DFT results

trigonal radium cadmium phosphide (RaCd2P2) (P-3m1, No. 164) was studied in r²SCAN, where its formation energy from the elements equals -0.7 eV per atom.
Within MACE-MPA-0 (machine-learned potential), PdCoNi6 (Pmm2) is found to have a formation energy from the elements of 0.0 eV per atom.
Within OFR2, orthorhombic Bi2Sb2Se3Te3 (Imm2, No. 44) (remark: doubtful: it includes the strain energy of another functional's geometry) is found to have a formation energy from the elements of 0.0 eV per atom.
cubic cerium ruthenium antimonide (CeRu4Sb12) (Im-3, No. 204) was studied in PET-OMat-S (machine-learned potential), where its formation energy from the elements equals -0.3 eV per atom.
NbPd3Pt5 (Imm2) was studied in MS0 (remark: doubtful: it includes the strain energy of another functional's geometry), where its formation energy from the elements equals -0.4 eV per atom.
Mn7Sn (Fm-3m) was studied in LDA (remark: doubtful: it includes the strain energy of another functional's geometry), where its formation energy from the elements equals 1.0 eV per atom.
Cr3Ni (Pm-3n) was studied in r2SCAN+rVV10, where its formation energy from the elements equals 0.3 eV per atom.
Within MACE-MPA-0 (machine-learned potential), rhombohedral tin mercury zinc telluride (Sn2HgZn2Te5) (R3m, No. 160) is found to have a formation energy from the elements of -0.3 eV per atom.